Calculated properties

* Ca2YTe3 in P-3m1: TM average DOS within approximately ±0.2 eV of the Fermi level 0.276 states/eV per atom
* Cu6In2SnSb in Pmm2: DFT-PBEsol average DOS within approximately ±0.2 eV of the Fermi level 0.307 states/eV per atom
* RbRuS2 in C2/c: LAK (remark: doubtful: the average over energy may be far from the value at the Fermi level itself, and can even change the other way) average DOS within approximately ±0.2 eV of the Fermi level 0.918 states/eV per atom
* Ba2Au4InSi3 in P-4m2: LAK average DOS within approximately ±0.2 eV of the Fermi level 0.438 states/eV per atom
* CuSbSe in Pmn2_1: DFT-HSE06 average DOS within approximately ±0.2 eV of the Fermi level 0.253 states/eV per atom
* AgZn5 in Cmmm, ε_[010] = -1.5%, uniaxial: r2SCAN+rVV10 average DOS within approximately ±0.2 eV of the Fermi level 0.278 states/eV per atom, E_strain 1.173 meV per atom, stress along the uniaxial loading direction (positive for tension) -1.553 GPa
* Sc4RhPd2Ga in R-3m: vdW-DF3-opt2 average DOS within approximately ±0.2 eV of the Fermi level 0.575 states/eV per atom
* Fe3GaAl2 in P4/mmm: MS-PBEl (remark: doubtful) average DOS within approximately ±0.2 eV of the Fermi level 0.738 states/eV per atom, electron spin polarization in an energy window around E_F -70.79 %
* HgSnAs2 in Cm: PBEsol+D3 average DOS within approximately ±0.2 eV of the Fermi level 0.228 states/eV per atom, average band velocity magnitude at E_F 4.363 10⁵ m/s
* TiPt2Al4 in R-3m: vdW-DF-C09 average DOS within approximately ±0.2 eV of the Fermi level 0.641 states/eV per atom, electron spin polarization in an energy window around E_F 31.97 %, maximum spin magnetic moment on a single atom 0.348 μB
* Ta3Os in Pm-3n, ε_[110] = -0.75%, uniaxial: DFT-r2SCAN average DOS within approximately ±0.2 eV of the Fermi level 0.558 states/eV per atom, E_strain 0.833 meV per atom, stress along the uniaxial loading direction (positive for tension) -2.050 GPa
* LaCo2Zn2 in I4/mmm: LAK average DOS within approximately ±0.2 eV of the Fermi level 0.690 states/eV per atom
* W3Pd2 in I4/mmm, under biaxial strain of +3% in the (110) plane, other dimensions fixed: DFT-PBEsol average DOS within approximately ±0.2 eV of the Fermi level 0.785 states/eV per atom, E_strain 45.51 meV per atom, mean in-plane normal stress in the tension-positive convention 14.96 GPa
* IrZn7 in Fm-3m: LDA (VWN) average DOS within approximately ±0.2 eV of the Fermi level 0.424 states/eV per atom
* Hf5IrGa2 in I4/mmm: vdW-DF-C09 average DOS within approximately ±0.2 eV of the Fermi level 0.737 states/eV per atom
* NbIr2Co in Ama2: DFT-r2SCAN average DOS within approximately ±0.2 eV of the Fermi level 0.556 states/eV per atom, total energy with respect to the Cmcm structure 22.21 meV per atom